Computed values

formula; symmetry; system; method; volume per atom [Å³/atom]
Ba2Li6In; P-3m1; -3% uniaxial strain along [0001]; PET-OMat-S (machine-learned potential); 28.5